With r2SCAN, we obtain for Ga on Be's site in wurtzite BeO [P63mc] (charge +1) an interatomic separation r(Ga-O) for the 3 O atoms closest to Ga of 1.81 Å, a force constant k of the Ga–O stretch (3 nearest O atoms) of 17.4 eV/Å², a d(Ga–O) for the 4th nearest O atom of 1.82 Å and a bond-stretching force constant k between Ga and its 4th closest O atom of 15.8 eV/Å².